Simulation summary

## HfN₄Nb₂Ta (P2/m), pressurized to 5 GPa
r²SCAN results
largest Hf–ligand distance in the first coordination shell: 2.188 Å
volumetric strain: -1.543 %

## Hf₃NbS₈ (P2/m), uniaxially strained by +3% along [010]
r2SCAN+D3(BJ) results
largest Hf–ligand distance in the first coordination shell: 2.551 Å
⟨ε⊥⟩: -0.558 %

## HfO₄Sn (Cmmm), pressurized to 5 GPa
PBEsol results
largest Hf–ligand distance in the first coordination shell: 2.061 Å
volumetric strain: -2.272 %

## HfO₄Si (Fmmm), uniaxially strained by -0.8% along [010]
r²SCAN results
largest Hf–ligand distance in the first coordination shell: 1.937 Å
⟨ε⊥⟩: 0.322 %

## HfZrNbN3 (Imm2)
PBEsol results
largest Hf–ligand distance in the first coordination shell: 2.229 Å

## HfNbO₈Ti₂ (Pmmm), biaxial ε∥ = +1%, (100) plane
PBE results
largest Hf–ligand distance in the first coordination shell: 2.091 Å
lattice strain perpendicular to the (100) planes: -0.705 %

## Hf₂O₈TiW (Cmm2)
PBEsol results
largest Hf–ligand distance in the first coordination shell: 2.099 Å

## HfO₂ (Pbca), biaxial ε∥ = +2.4%, (001) plane
PBE results
largest Hf–ligand distance in the first coordination shell: 2.267 Å
lattice strain perpendicular to the (001) planes: -1.576 %

## HfO₈Sn₃ (P2/m), biaxial ε∥ = -1.2%, (001) plane
PBEsol results
largest Hf–ligand distance in the first coordination shell: 2.079 Å
lattice strain perpendicular to the (001) planes: 1.588 %

## HfZrO4 (Pc), +0.8% uniaxial strain along [010]
PBEsol results
largest Hf–ligand distance in the first coordination shell: 2.232 Å
⟨ε⊥⟩: -0.213 %

## Ge₄HfSi₄Ti₂Zr (C2), uniaxially strained by +1.2% along [100]
PBEsol results
largest Hf–ligand distance in the first coordination shell: 2.891 Å
⟨ε⊥⟩: -0.205 %

## HfO₄Ti (Pmn2₁), uniaxially strained by +3% along [010]
PBEsol results
largest Hf–ligand distance in the first coordination shell: 2.064 Å
⟨ε⊥⟩: -1.308 %